Computed values

Within r2SCAN+rVV10, the (010) face of CdZn$_{4}$Te$_{4}$Se in Imm2 (Zn termination above Te, Te, Zn and CdSe) is found to have a calculated surface electronic gap of 1.56 eV.
The (11-1) face of SbO(PO$_{4}$) in C2/c (half a plane of Sb termination above O) was studied in DFT-r2SCAN, where its calculated surface electronic gap equals 2.21 eV.
Within DFT-r2SCAN, the (11-2) face of α-Zn$_{3}$(PO$_{4}$)$_{2}$ in C2/c (Zn termination above ZnO$_{2}$) is found to have a calculated surface electronic gap of 3.74 eV.
The (10-10) face of SrGe$_{4}$O$_{9}$ in P321 (GeO (out of GeO$_{2}$) termination above O (out of GeO$_{2}$) and O) was studied in DFT-r2SCAN, where its calculated surface electronic gap equals 2.91 eV.
Within DFT-r2SCAN, the (101) face of BaLaCuS$_{3}$ in Pnma (Ba termination above S, S and S) is found to have a calculated surface electronic gap of 1.59 eV.
Within r2SCAN+rVV10, the (101) face of K$_{2}$NaGaP$_{2}$ in Ibam (P termination above K$_{2}$NaGa) is found to have a calculated surface electronic gap of 1.51 eV.
an elpasolite BiNaCs2F6(110) slab in No. 225 (outermost layer half a layer of F, subsurface Cs2NaBiF2) was studied in DFT-r2SCAN, where its calculated surface electronic gap equals 5.01 eV.
The (001) face of Ba$_{3}$CaSb$_{2}$O$_{9}$ in C2/c (half a plane of Ca termination above O) was studied in DFT-r2SCAN, where its calculated surface electronic gap equals 3.20 eV.
Within r2SCAN+U, the (210) face of rock-salt NiO (NiO termination above NiO) is found to have a calculated surface electronic gap of 2.49 eV.
Within DFT-r2SCAN, the (10-11) face of SrRu$_{2}$O$_{6}$ in P-31m (2 O termination above Ru) is found to have a calculated surface electronic gap of 0.50 eV.
Within DFT-r2SCAN, the (01-12) surface of delafossite CuGaO2 in R-3m (ending in O over CuGa) is found to have a calculated surface electronic gap of 1.13 eV.
The (0001) face of β-As$_{2}$Te$_{3}$ (Te termination above As) was studied in r2SCAN+rVV10, where its calculated surface electronic gap equals 0.30 eV.
Within r2SCAN+U, the (110) surface of MgMnSi2O6 in C2/c (ending in O over Mn) is found to have a calculated surface electronic gap of 3.16 eV.
The (001) face of wolframite-type ScTaO$_{4}$ (O termination above O and ScTa) was studied in DFT-r2SCAN, where its calculated surface electronic gap equals 3.82 eV.
Within r2SCAN+rVV10, the (010) face of orthorhombic SiSe$_{2}$ (Se termination above Si) is found to have a calculated surface electronic gap of 2.01 eV.
Within r2SCAN+rVV10, the (10-10) face of wurtzite InP in P6$_{3}$mc (InP termination above InP) is found to have a calculated surface electronic gap of 1.13 eV.